α-cristobalite SiO2(101) surface with 4.9 single silanol groups per nm², band of the bend of OH bonded to Si (mixed with the Si-O stretch of OH bonded to Si; 2 modes per cell) at the reacting site after the step O-HfI3* + H2O → O-HfI2(OH)* + HI (earlier: HfI4 binds at O-H and loses I as HI), 1.6 nm² surface cell / r2SCAN+rVV10 (remark: such values missed their lab check in r2SCAN+rVV10; the product may have lower forms) / intensity-weighted ⟨ν̃_harm⟩: 880 cm-1